DFT-PBEsol predicts that Zn₆SeTe₅ (P4̄m2) has a ρ_calc of 5.699 g/cc, an average nearest-neighbour interatomic distance of 2.587 Å, a unit-cell edge length a of 4.247 Å, a cell parameter along the c axis of 17.92 Å and a mean Zn-site bond distance (CN = 4) of 2.597 Å.
DFT-r2SCAN predicts that Pt₂CoAl₃ (P4/mmm) has a ρ_calc of 11.00 g/cc, an average nearest-neighbour interatomic distance of 2.568 Å, a unit-cell edge length a of 2.832 Å, a cell parameter along the c axis of 9.979 Å and a mean Pt-site bond distance (CN = 14) of 2.822 Å.
DFT-r2SCAN gives Sr2RuAgN (P4/mmm) a ρ_calc of 5.927 g/cc, an average nearest-neighbour interatomic distance of 2.505 Å, a unit-cell edge length a of 5.427 Å, a cell parameter along the c axis of 3.787 Å and a mean Ru-site bond distance (CN = 2) of 1.894 Å.
As measured, HgS (alpha, P3121) has a density of 8.1 g/cm³ (298 K). DFT-r2SCAN predicts that HgS (P63mc) has a ρ_calc of 7.414 g/cc, an average nearest-neighbour interatomic distance of 2.567 Å, a unit-cell edge length a of 4.193 Å, a cell parameter along the c axis of 27.38 Å and a mean Hg-site bond distance (CN = 4) of 2.567 Å.
DFT-r2SCAN gives MoInO4 (I41md) a ρ_calc of 6.328 g/cc, an average nearest-neighbour interatomic distance of 1.970 Å, a unit-cell edge length a of 6.709 Å, a cell parameter along the c axis of 6.407 Å and a mean interatomic distance between indium and its 6 nearest neighbouring atoms of 2.153 Å.
DFT-r2SCAN predicts that In₃Al₄P₄As₃ (R3m) has a ρ_calc of 4.007 g/cc, an average nearest-neighbour interatomic distance of 2.457 Å, a unit-cell edge length a of 4.052 Å, a cell parameter along the c axis of 70.04 Å and a mean As-site bond distance (CN = 4) of 2.546 Å.
DFT-r2SCAN gives Nb2TaTiSi2 (Immm) a ρ_calc of 8.067 g/cc, an average nearest-neighbour interatomic distance of 2.636 Å, a mean interatomic distance between titanium and its 8 nearest neighbouring atoms of 2.630 Å and a mean interatomic distance between tantalum and its 8 nearest neighbouring atoms of 2.652 Å.
DFT-r2SCAN predicts that Mo₇Cu (P4/mmm) has a ρ_calc of 10.01 g/cc, an average nearest-neighbour interatomic distance of 2.703 Å, a unit-cell edge length a of 6.206 Å, a cell parameter along the c axis of 3.168 Å and a mean Cu-site bond distance (CN = 14) of 2.889 Å.
r2SCAN+rVV10 gives ZrWSSe₃ (P3m1) a ρ_calc of 6.769 g/cc, an average nearest-neighbour interatomic distance of 2.573 Å, a unit-cell edge length a of 3.461 Å, a cell parameter along the c axis of 12.86 Å and a mean Zr-site bond distance (CN = 6) of 2.602 Å.
DFT-r2SCAN predicts that Ga₂In₃As₃Sb₂ (Imm2) has a ρ_calc of 5.523 g/cc, an average nearest-neighbour interatomic distance of 2.626 Å, a unit-cell edge length a of 4.317 Å, a b-axis lattice constant of 4.329 Å, a cell parameter along the c axis of 30.64 Å and a mean In-site bond distance (CN = 4) of 2.715 Å.
DFT-r2SCAN gives Ba4MgAl (P4/mmm) a ρ_calc of 3.469 g/cc, an average nearest-neighbour interatomic distance of 3.652 Å, a unit-cell edge length a of 4.288 Å, a cell parameter along the c axis of 15.64 Å and a mean Al-site bond distance (CN = 8) of 3.582 Å.
DFT-r2SCAN gives W₂Cr₃Mo (Amm2) a ρ_calc of 12.53 g/cc, an average nearest-neighbour interatomic distance of 2.581 Å, a unit-cell edge length a of 4.258 Å, a b-axis lattice constant of 4.267 Å, a cell parameter along the c axis of 9.043 Å and a mean interatomic distance between chromium and its 14 nearest neighbouring atoms of 2.779 Å.